DFT results

When AgInSn (space group No. 160) is calculated with optB88-vdW (remark: doubtful: it includes the strain energy of another functional's geometry), the formation enthalpy is 0.14 eV/atom.

We ran optB88-vdW on the (001) surface of GeSi5 (space group P2/c) (12.3 Å film, hydrogen-capped) (remark: doubtful: the cells may differ in a second way, such as a distortion that only some of them made, so their differences needn't come from the stated change) and found that its E_vac − E_VBM is 5.12 eV.